Simulation summary

P63/mmc chromium aluminum carbide (0001) on top of P63mc beryllium oxide (11-20) was studied in r2SCAN+rVV10 (remark: this method failed a lab check: work of separation), where its work of separation equals 1.37 J/m².
Within r2SCAN+rVV10, Pbcn FeAl3Si2(100) on top of P63/mmc magnesium(10-11) is found to have a work of separation of 1.67 J/m², a shortest distance across of 2.61 Å and a contact potential of 0.71 eV.
Fd-3m ScNi2(110) on top of Ia-3 indium oxide (110) was studied in r2SCAN+rVV10 (remark: this method failed a lab check: work of separation), where its work of separation equals 3.37 J/m².
Within r2SCAN+rVV10, Fm-3m vanadium nitride (100) on top of Fm-3m PmPo(100) is found to have a work of separation of 1.34 J/m², a shortest distance across of 2.48 Å and a contact potential of 0.49 eV.
Within r2SCAN+rVV10, the molybdenum dioxide (−101)–rhodium(111) interface (remark: this method failed its lab check) is found to have a work of separation of 1.92 J/m², a work of adhesion (at most twice the metal's surface energy) of 1.92 J/m² and a contact angle of 106 degrees.
Within r2SCAN+rVV10, Fdd2 Sr3As4(110) on top of Fm-3m chromium nitride (100) is found to have a work of separation of 0.89 J/m², a shortest distance across of 2.47 Å and an interface dipole of -0.48 eV.
Within r2SCAN+rVV10, P42/nmc zirconia(001) on top of Fm-3m magnesium oxide (100) is found to have a work of separation of 0.92 J/m², a shortest distance across of 2.01 Å and an interface dipole of 1.05 eV.
Within r2SCAN+rVV10, P4/mmm iron palladium (101) on top of P42/n silver orthosilicate (110) (remark: this method failed a lab check: work of separation) is found to have a work of separation of 2.22 J/m².